Computed values

AgSr2(001) [C2/m, No. 12], 15.0 Å film
functional: HSE06
remark: doubtful: it includes the strain energy of another functional's geometry
E_surf: 0.4 J/m^2